Calculated properties

According to DFT-r2SCAN, Ca5MgO6 in C2/m has a net moment of 0.00 μB per atom.
According to DFT-r2SCAN, TmCuGa in Imm2 (remark: 4f moments left out) has a net moment of 0.00 μB per atom.
According to r2SCAN+rVV10, BaZnGa in P-6m2 (remark: the magnetic order is undecided) has a net moment of 0.08 μB per atom.
At the DFT-r2SCAN level, Hf14ZrReO32 in P1 shows a net moment of 0.06 μB per atom.
At the DFT-HSE06 level, La4Ga2O9 cuspidine shows a net moment of 0.00 μB per atom.
At the DFT-r2SCAN level, Ni3(O2)4 in R-3 shows a net moment of 0.11 μB per atom.
According to DFT-r2SCAN, AgIn2AsTe2 in I-4m2 has a net moment of 0.00 μB per atom.
At the HSE06+D3 level, Bi3ScS6 in R-3 shows a net moment of 0.00 μB per atom.
According to r2SCAN+rVV10, Ni2SiTe2 in P63/mmc has a net moment of 0.00 μB per atom.
According to r2SCAN+U, ZnCo3Fe8O16 in P-4m2 has a net moment of 1.11 μB per atom.
At the DFT-r2SCAN level, Hf14ZrVO32 in P1 (remark: the magnetic order is undecided) shows a net moment of 0.02 μB per atom.
According to DFT-r2SCAN, La4Mg3Ir2 in P2/m has a net moment of 0.00 μB per atom.